AM05 run on Cu4Ge2Te3Se3 in P1 (remark: doubtful: it includes the strain energy of another functional's geometry) finished: ΔH_mix relative to Cu2GeSe3 (Cmc21) and Cu2GeTe3 (Cmc21) = 5.621 meV/atom